## Na2AuGaF6 (C2/m)
PET-MAD-S 1.6 (machine-learned potential) results
bulk elastic modulus: 39 GPa